Ti3MnPd4 (P4/mmm) was studied in DFT-HSE06, where its average DOS within approximately ±0.2 eV of the Fermi level equals 0.403 states/eV per atom. Within DFT-r2SCAN, a Mg(Cu) center in copper tin telluride (Cu2SnTe3) (Cm, No. 8) (substituted fraction x = 1/10) is found to have a cell length a of 7.546 angstrom, a b of 13.05 angstrom, a lattice constant c of 4.447 angstrom, an avg. dopant–NN distance (4 neighbors) of 2.793 angstrom and a volume change per atom of 2.693 %. Within DFT-HSE06, a neutral V(Al) center in aluminium niobate (AlNbO4) (F-43m, No. 216) (24-atom simulation cell) is found to have a calculated widest DOS gap near the Fermi level E_F of 5.158 eV, a calculated energy of the lowest unoccupied state relative to the highest occupied state of 0.604 eV, a total spin magnetic moment of the cell of 3 Bohr magnetons and a max. atomic spin moment m_s of 0.650 Bohr magnetons. A S(P) center in chalcopyrite-type zinc tin phosphide (substituted fraction x = 1/16) was studied in DFT-PBEsol, where its calculated widest DOS gap near the Fermi level E_F equals 0.569 eV and its calculated energy of the lowest unoccupied state relative to the highest occupied state equals 0.000 eV. Experimentally, undoped ZnSnP2 (I-42d) has a band gap of 1.66 eV (298 K, direct). Within DFT-r2SCAN, a H(O) center (site 2 of 3) in strontium stannate (SrSnO3) (P21/m, No. 11) (substituted fraction x = 1/18) is found to have a calculated widest DOS gap near the Fermi level E_F of 1.471 eV and a calculated energy of the lowest unoccupied state relative to the highest occupied state of 0.656 eV. Experiment gives undoped SrSnO3 (Pnma) a band gap of 3.93 eV. A Nb(Ta) center (site 2 of 4) in Ta4WC2N3 (P3m1, No. 156) (substituted fraction x = 1/16) was studied in DFT-HSE06, where its average DOS within approximately ±0.4 eV of the Fermi level equals 0.222 states/eV per atom. Pd8Si2P (C2/m, No. 12) was studied in PET-OMat-S (machine-learned potential) (remark: without LO-TO splitting), where its highest Γ-point phonon frequency equals 367 cm⁻¹. Within GW (G0W0@r2SCAN), KHBrI (Pm) is found to have a calculated widest DOS gap near the Fermi level E_F of 6.275 eV and a calculated energy of the lowest unoccupied state relative to the highest occupied state of 6.275 eV. Within DFT-PBEsol, the (100) surface of Zn4STe3 (I-42m) (14.7 Å film) is found to have an electron affinity (EA) of 4.03 eV. Within vdW-DF2, a (010)-oriented film of calcium lead tin oxide (Ca2PbSnO6) (ca. 12 Å thick, in the ordered crystal's own setting, outermost O sites occupied by Se) is found to have a calculated band gap of 0.62 eV. Within WC, Co2Ni3 intermetallic (C2/m, No. 12) is found to have a magnetization M of 1.06 μB/atom. Within DFT-HSE06, the (001) face of SrGa2Al intermetallic (Pnma, No. 62) (slab thickness = 17.2 Å) is found to have an average DOS within approximately ±0.2 eV of the Fermi level of 0.249 states/eV per atom. Within DFT-HSE06, the (010) face of B4PAs2Sb (Cm, No. 8) (slab thickness = 3.4 Å) is found to have a calculated smallest direct gap of 2.154 eV. Within mBEEF, a Sb(Bi) center in platinum bismuth telluride (Pt2BiTe3) (P-3m1, No. 164) (substituted fraction x = 1/6) (remark: doubtful: it includes the strain energy of another functional's geometry) is found to have a substitutional energy of -0.16 eV. Ba4HfSnRu2O12 (R-3m, No. 166) was studied in DFT-PBEsol, where its average DOS within approximately ±0.4 eV of the Fermi level equals 0.298 states/eV per atom, its spin polarisation near the Fermi level equals -66.41 %, its max. atomic spin moment m_s equals 1.349 Bohr magnetons and its alloy formation enthalpy from the R-3m parent compounds Ba4HfRu3O12 and Ba4HfSn3O12 equals 54.26 meV per atom. A 2D sheet of TaSn3S2Se6 (P2/m, No. 10) (thickness of 2 layers) was studied in r2SCAN+D3(BJ), where its cleavage energy equals 0.32 J/m2.